Computed values

crystal  symmetry  system  method  remark  result
RhPtCu4  P4/mmm  (110) surface, 5.7 Å film  PBEsol  -  electronic DOS in a window of about ±0.2 eV centered on the Fermi energy 0.970 states/eV per atom
AuCu2In4  C2/m, #12  -  mBEEF  -  electronic DOS in a window of about ±0.2 eV centered on the Fermi energy 0.360 states/eV per atom
(11-20)-oriented Co4Ni3Pt surface  R3m, #160  3.8 Å thick film  PBEsol  doubtful  electronic DOS in a window of about ±0.2 eV centered on the Fermi energy 1.490 states/eV per atom; spin polarisation in the vicinity of the Fermi level -66.71 %
(110)-oriented AgHfMgZr surface  P4mm, #99  11.1 Å thick film  r2SCAN+SOC  -  electronic DOS in a window of about ±0.2 eV centered on the Fermi energy 0.854 states/eV per atom
MnPt2Zr  -  (100)-cut slab, thickness ~8 Å, Co replacing the outermost Mn atoms  HSE06  -  electronic DOS in a window of about ±0.2 eV centered on the Fermi energy 0.314 states/eV per atom; spin polarisation in the vicinity of the Fermi level -17.35 %; largest local magnetic moment (spin contribution) 4.224 Bohr magnetons
(110)-oriented Co5Pd surface  P4/mmm, #123  3.6 Å thick film  PBEsol  -  electronic DOS in a window of about ±0.2 eV centered on the Fermi energy 1.153 states/eV per atom; largest local magnetic moment (spin contribution) 1.889 Bohr magnetons
Ag2BaIn2  P4/nmm, #129  -  vdW-DF3-opt1  -  electronic DOS in a window of about ±0.2 eV centered on the Fermi energy 0.677 states/eV per atom
(11-20)-oriented IrMn2N surface  P-6m2, #187  11.9 Å thick film  HSE06  -  electronic DOS in a window of about ±0.2 eV centered on the Fermi energy 0.288 states/eV per atom; spin polarisation in the vicinity of the Fermi level 28.75 %; largest local magnetic moment (spin contribution) 3.833 Bohr magnetons